Computed values

| formula | space group | case | functional | calculated direct gap Eg,dir [eV] | observed |
|---|---|---|---|---|---|
| orthorhombic Ag2GeTe3 | #36 | - | r2SCAN | 0.283 | - |
| MgLi2GeSe4 | I-42m | - | PBEsol0 | 3.305 | - |
| SrIn2O4 | Ama2 | - | HSE06 | 2.809 | SrIn2O4 (tunnel structure, Pnma): band gap 3.6 eV |
| orthorhombic C4H3F2N | #61 | at 3 GPa | HSE06+D3(BJ) | 4.491 | - |